HSE predicts that BaCaGeO4 (Pnma) has a calculated band gap of 5.17 eV.